Simulation summary

compound; symmetry; case; theory; strain energy [meV per atom]; mean biaxial stress (tension positive) [GPa]
ordered CdS0.5Se0.5; #12; (100) plane strained biaxially by +1.5%, remaining dimensions unchanged; WC; 4.693; 2.386